DFT results

Calculations on MgK$_{2}$ZnH$_{2}$F$_{4}$ in I4/mmm, #139 with PBEsol (remark: doubtful: the cell and its end members may not have kept one structure) yield an energy of mixing from MgK2ZnF6 and MgK2ZnH6 in the Fm-3m structure of -34.10 meV/atom.
With PBEsol, we obtain for MgK$_{2}$ZnH$_{4}$F$_{2}$ in I4/mmm, #139 (remark: doubtful: the cell and its end members may not have kept one structure) an energy of mixing from MgK2ZnF6 and MgK2ZnH6 in the Fm-3m structure of -4.180 meV/atom.